Calculated properties

Calculations on Ir(MeCp)(cod) adsorbed on Ir(111) precovered with 3.7 NH per nm² (1.61 nm² cell, cod: 1,5-cyclooctadiene) with r²SCAN+rVV10//rev-vdW-DF2 (remark: the same calculation in rev-vdW-DF2 missed its lab check on clean surfaces; the layer has a lower arrangement that the search missed; the search may have missed a lower arrangement of the layer) yield a chemisorption or physisorption energy (negative if bound) of -1.32 eV.
Calculations on Hf(NEtMe)4 adsorbed on bare GaN(10-10) (associative (non-dissociative) adsorption at 0.55 nm⁻²) with ωB97M-V//r²SCAN+rVV10 (remark: not checked against measurements; partly dissociated, with a bond stretched by over 18%) yield an E_slab+ads − E_slab − E_ads,free of -4.92 eV.